DFT results

1. As5Ga3In2 in Cm, In_Ga⁰ center (site 3 of 3), 40-atom simulation cell: PBEsol mean radial displacement of the defect's first coordination shell (positive outward) 0.122 Å, max. displacement of host atoms 0.158 Å
2. AlC2GaY6 in Fm-3m, Ga_Y⁰ center, 30-atom simulation cell: r2SCAN mean radial displacement of the defect's first coordination shell (positive outward) -0.168 Å, max. displacement of host atoms 0.168 Å
3. C2SiTi in R3m, Vac_C⁰ center (next to 3 Si and 1 Ti), 64-atom simulation cell: PBEsol mean radial displacement of the defect's first coordination shell (positive outward) 0.036 Å, max. displacement of host atoms 0.206 Å
4. O2Si in Ima2, Vac_O⁰ center (site 3 of 3), 36-atom simulation cell: PBEsol mean radial displacement of the defect's first coordination shell (positive outward) -0.355 Å, max. displacement of host atoms 0.363 Å
5. PbSSnTe in R3m, Vac_Te⁰ center, 28-atom simulation cell: PBEsol mean radial displacement of the defect's first coordination shell (positive outward) -0.151 Å, max. displacement of host atoms 0.472 Å
6. PtCu3Al8 in C222, neutral Cu vacancy (site 2 of 3), 36-atom cell: PBEsol mean radial displacement of the defect's first coordination shell (positive outward) -0.048 Å, max. displacement of host atoms 0.065 Å
7. BrI3Pb2 in P3m1, Br_Pb⁰ center (next to 3 Br and 3 I), 24-atom simulation cell: PBE+D3(BJ) mean radial displacement of the defect's first coordination shell (positive outward) 0.266 Å, max. displacement of host atoms 1.769 Å
8. GeN4Si2 in Imma, Vac_Ge⁰ center, 28-atom simulation cell: PBEsol mean radial displacement of the defect's first coordination shell (positive outward) 0.084 Å, max. displacement of host atoms 0.096 Å
9. BiKMn in P4/nmm, Vac_Mn⁰ center, 24-atom simulation cell: r2SCAN mean radial displacement of the defect's first coordination shell (positive outward) -0.063 Å, max. displacement of host atoms 0.147 Å
10. HfRu in Cmmm, Vac_Ru⁰ center, biaxial ε∥ = -2% on (110), 32 atoms/cell: PBEsol mean radial displacement of the defect's first coordination shell (positive outward) -0.027 Å, max. displacement of host atoms 0.062 Å
11. GaIn3P4 in P-43m, In_Ga⁰ center, 32-atom simulation cell: PBE mean radial displacement of the defect's first coordination shell (positive outward) 0.145 Å, max. displacement of host atoms 0.145 Å
12. BeCd3S6Zn2 in P3m1, Zn_Cd⁰ center (site 2 of 3), 36-atom simulation cell: r2SCAN mean radial displacement of the defect's first coordination shell (positive outward) -0.172 Å
13. delafossite CoO2Pd in R-3m, Pd_Co⁰ center, 28-atom simulation cell: PBE mean radial displacement of the defect's first coordination shell (positive outward) 0.102 Å, max. displacement of host atoms 0.103 Å
14. MnO4Rh2 in Fd-3m, Vac_Mn⁰ center, 28-atom simulation cell: r2SCAN mean radial displacement of the defect's first coordination shell (positive outward) 0.148 Å, max. displacement of host atoms 0.149 Å
15. LaO4Ta in C2/c, Vac_La⁰ center, 24-atom simulation cell: PBEsol mean radial displacement of the defect's first coordination shell (positive outward) 0.156 Å, max. displacement of host atoms 0.276 Å
16. Si3Sn in R3, Si_Sn⁰ center (site 3 of 3), 24-atom simulation cell: PBE mean radial displacement of the defect's first coordination shell (positive outward) -0.177 Å, max. displacement of host atoms 0.181 Å
17. VCoNiSi3 in R3m, neutral V vacancy, 24-atom cell: PBEsol mean radial displacement of the defect's first coordination shell (positive outward) 0.044 Å, max. displacement of host atoms 0.130 Å
18. ZnCd2SSe2 in Cm, neutral Se-on-S antisite, 30-atom cell: PBE mean radial displacement of the defect's first coordination shell (positive outward) 0.092 Å, max. displacement of host atoms 0.114 Å
19. As2CaPd2 in I4/mmm, Vac_Pd⁰ center, 25-atom simulation cell: r2SCAN mean radial displacement of the defect's first coordination shell (positive outward) -0.105 Å, max. displacement of host atoms 0.125 Å
20. CdHgSe2 in P3m1, Vac_Se⁰ center (next to 1 Cd and 3 Hg), 36-atom simulation cell: PBE mean radial displacement of the defect's first coordination shell (positive outward) -0.102 Å, max. displacement of host atoms 1.753 Å
21. In2O3 in R3m, Vac_O⁰ center (site 3 of 3), 35-atom simulation cell: r2SCAN mean radial displacement of the defect's first coordination shell (positive outward) 0.123 Å, max. displacement of host atoms 0.265 Å
22. alpha-BiFeO3, Vac_Bi⁰ center, 30-atom simulation cell: PBE mean radial displacement of the defect's first coordination shell (positive outward) 0.251 Å, max. displacement of host atoms 0.370 Å
23. BaAg4Sb2 in R-3m, neutral Ag vacancy (10-fold site), 28-atom cell: PBEsol mean radial displacement of the defect's first coordination shell (positive outward) -0.068 Å, max. displacement of host atoms 0.161 Å
24. HfZr2CN2 in P3m1, neutral Hf vacancy, 24-atom cell: r2SCAN mean radial displacement of the defect's first coordination shell (positive outward) 0.120 Å, max. displacement of host atoms 0.150 Å